DFT results

1. (001)-oriented Ag₂Al surface (No. 15), thickness t = 6.9 Å: PET-OMAD-S (machine-learned potential) surface energy per unit area 0.9 J m⁻²
2. Ag₃Cu₂ (No. 123): DFT-r2SCAN D(E) averaged from about 0.4 eV below to about 0.4 eV above EF 0.276 states/eV per atom
3. MgLa₂SiO₆ (No. 148), substitutional gallium impurity at the magnesium site (Ga_{Mg}), on 1 of 7 sublattice sites: DFT-r2SCAN unit cell dimension a 5.386 Å, cell parameter along the c axis 13.16 Å, average distance from the impurity site to the 6 nearest atoms 1.968 Å, volume change per atom -0.338 %
4. α-rhombohedral boron, platinum at a substitutional site (Pt_{B}) (7-fold site), on 1 of 48 sublattice sites: DFT-r2SCAN unit cell dimension a 5.012 Å, cell parameter along the c axis 12.54 Å, average distance from the impurity site to the 7 nearest atoms 2.120 Å, volume change per atom 4.035 %
5. (110)-oriented Sc₂Ag₃ surface (No. 139), thickness t = 7.4 Å: DFT-HSE06 D(E) averaged from about 0.2 eV below to about 0.2 eV above EF 0.727 states/eV per atom
6. LaSc₃Zn₄ (No. 123), neutral scandium monovacancy (V_{Sc}) (site 3 of 3), relative to the pure elements, supercell of 32 atoms: DFT-HSE06 (remark: doubtful: it includes the strain energy of another functional's geometry) formation energy E_f 2.3 eV
7. L12 TaRh3 (Pm-3m), Sn substituting for Rh, 1 in 24: HSEsol D(E) averaged from about 0.4 eV below to about 0.4 eV above EF 0.354 states/eV per atom
8. SnPtSe4 (P-3m1), W substituting for Sn, 1 in 4: rev-vdW-DF2 D(E) averaged from about 0.4 eV below to about 0.4 eV above EF 0.336 states/eV per atom
9. (110)-oriented V₃Ru surface (No. 225), thickness t = 6.3 Å: DFT-r2SCAN D(E) averaged from about 0.2 eV below to about 0.2 eV above EF 1.184 states/eV per atom
10. RuPb₈ (No. 189): DFT-PBEsol bulk modulus 49 GPa
11. Pd₆CuIn₅ (No. 12), neutral antisite copper on the indium sublattice (Cu_{In}) (site 3 of 3), relative to the pure elements, supercell of 24 atoms: DFT-r2SCAN (remark: doubtful) formation energy E_f 0.6 eV
12. La₈Rh₅Ag (No. 82), substitutional zirconium impurity at the lanthanum site (Zr_{La}) (next to 1 Ag and 2 Rh), on 1 of 16 sublattice sites: DFT-HSE06 (remark: doubtful) substitution energy 0.6 eV
13. Ca3Mg2Al7 (C2/m), (100) surface, 13.8 Å film: DFT-r2SCAN D(E) averaged from about 0.2 eV below to about 0.2 eV above EF 0.398 states/eV per atom
14. monoclinic lanthanum niobate, substitutional vanadium impurity at the niobium site, on 1 of 4 sublattice sites: DFT-HSE06 (remark: doubtful: it includes the strain energy of another functional's geometry) substitution energy 1.0 eV
15. Al₂BP₃ (No. 44): DFT-HSE06 ΔEf -0.5 eV/atom
16. CaMgLa₄Se₂S₄ (No. 6): DFT-r2SCAN D(E) averaged from about 0.4 eV below to about 0.4 eV above EF 0.362 states/eV per atom, E_mix (ref. CaMgLa₄S₆ and CaMgLa₄Se₆, both P2/m) 14.15 meV/atom
17. Si15Cl (R-3m), close pair: DFT-PBEsol (remark: doubtful) pair association energy (negative favors association) -2.131 eV
18. Y₄Al₂O, film, in (100) orientation,, thickness ≈ 11 Å, indices referred to the ordered cell, In substituted for the outermost Y: DFT-PBEsol calculated band gap 0.0 eV
19. BGe₁₁N₁₆ (No. 1): DFT-HSE06 (remark: doubtful: a hybrid seldom loses a moment, so this one has probably kept a false state from its start) calculated largest eigenvalue gap in the neighborhood of the Fermi level 3.098 eV, calculated E_gap (HOMO-LUMO) 0.000 eV, maximum atom-resolved spin moment 0.217 μB
20. Nb4ZnSi (P4/mcc), (101) surface, 5.9 Å film: DFT-PBEsol surface energy per unit area 2.5 J m⁻²
21. MgSbSe₃ (No. 148): r2SCAN+D3(BJ) ΔEf -0.6 eV/atom
22. Hf₂FeSi₂ (No. 12), substitutional arsenic impurity at the silicon site (As_{Si}) (next to 1 Fe, 7 Hf and 1 Si), on 1 of 12 sublattice sites: DFT-r2SCAN unit cell dimension a 9.717 Å, length of lattice vector b 3.883 Å, cell parameter along the c axis 9.352 Å, average distance from the impurity site to the 9 nearest atoms 2.717 Å, volume change per atom 0.266 %
23. Hf₄C₂SbAs (No. 187): PET-MAD-S 1.6 (machine-learned potential) (remark: without LO-TO splitting) ω_max(Γ) 535 cm^-1
24. (112̄0)-oriented PdNiSn₂ surface (No. 164), thickness t = 8.0 Å: vdW-DF3-opt1 vacuum work function 4.7 eV
25. Pt₅Ni (No. 6): DFT-PBEsol net magnetization 0.3 μ_B/atom
26. (101̄0)-oriented FeIrGa surface (No. 189), thickness t = 4.1 Å: DFT-PBEsol calculated band gap 0.0 eV
27. Mg₂HfTiN₄ (No. 10), neutral magnesium monovacancy (V_{Mg}) (site 1 of 2), relative to the pure elements, supercell of 32 atoms: DFT-r2SCAN formation energy E_f 5.6 eV
28. BaAl2Ti2O8 (P-3): DFT-r2SCAN mean atomic volume 16 A^3/atom
29. InGa₃TeSe₂S (No. 6): r2SCAN+D3(BJ) conduction-band effective mass 0.17 m_0
30. HfWSi (No. 62), substitutional iridium impurity at the tungsten site (Ir_{W}), on 1 of 8 sublattice sites: HISS D(E) averaged from about 0.4 eV below to about 0.4 eV above EF 0.326 states/eV per atom
31. ordered GaP₀.₅Sb₀.₅ (No. 31): PET-OMAD-S (machine-learned potential) ΔEf -0.2 eV/atom
32. TiTa₂Mo₅ (No. 139), neutral tantalum monovacancy (V_{Ta}), relative to the pure elements, supercell of 32 atoms: BEEF-vdW (remark: doubtful: it includes the strain energy of another functional's geometry) formation energy E_f 4.1 eV